DFT results

We ran PET-MAD-S 1.6 (machine-learned potential) on tetragonal ordered Rb0.5Na0.25Li0.25Br in P4mm (remark: doubtful: the cell and its end members may not have kept one structure) and found that its energy of mixing from RbLiBr2 and RbNaBr2 in the P4/nmm structure is 3.785 meV/atom.